harmonic transition-state theory on r²SCAN+rVV10//rev-vdW-DF2 run on C₆H₆* → c-[CCHCHCHCHCH]* + H* step on the Mo(111) slab (remark: the same calculation in rev-vdW-DF2 missed its lab check on barriers) finished: log10 of the forward rate constant in s⁻¹ at 200 °C = 2.3, log10 of the forward rate constant in s⁻¹ at 300 °C = 4.3, log10 of the forward rate constant in s⁻¹ at 400 °C = 5.7, 300 °C reverse rate constant per site at unit coverages, log10(k/s⁻¹) = 2.8, log10 of the probability of reaction per surface impingement from the gas at 300 °C = 0.0
harmonic transition-state theory on optB88-vdW//rev-vdW-DF2 run on CCHCH₂CCCH₂CH₂CHO(ads) → CCHCH₂CCCH₂CH₂CO(ads) + H(ads) on the Ru(0001) surface (remark: the same calculation in rev-vdW-DF2 missed its lab check on barriers) finished: log10 of the forward rate constant in s⁻¹ at 200 °C = 10.7, log10 of the forward rate constant in s⁻¹ at 300 °C = 11.3, log10 of the forward rate constant in s⁻¹ at 400 °C = 11.6, 300 °C reverse rate constant per site at unit coverages, log10(k/s⁻¹) = 6.1
harmonic transition-state theory on rev-vdW-DF2 run on reaction CpH* → (Cp)* + H* on Rh(111) precovered with 7.9 CO per nm², in-plane cell area 1.01 nm² (remark: this method missed its lab check on clean surfaces' barriers) finished: log10 of the forward rate constant in s⁻¹ at 200 °C = 11.7, log10 of the forward rate constant in s⁻¹ at 300 °C = 12.0, log10 of the forward rate constant in s⁻¹ at 400 °C = 12.2, 300 °C reverse rate constant per site at unit coverages, log10(k/s⁻¹) = 6.8